DFT results

When monoclinic YNbO4 (yttrium niobate) (space group P2/c) is calculated with DFT-PBEsol, the transverse wave speed cT in a polycrystalline solid is 3.511 km/s and the Debye temperature from elastic constants is 510.9 K.

When tetragonal CuNi4Pt5 (space group P4/mmm) is calculated with DFT-PBEsol, the transverse wave speed cT in a polycrystalline solid is 2.441 km/s and the Debye temperature from elastic constants is 346.8 K.